Calculated properties

compound  space group  system  functional  result
CdAl2CSi  P3m1  at 3 GPa  PBE  average DOS within approximately ±0.2 eV of the Fermi level 0.344 states/eV per atom
NiSe  P42/mmc  -  WC  average DOS within approximately ±0.2 eV of the Fermi level 0.385 states/eV per atom; mean Fermi speed 2.500 10⁵ m/s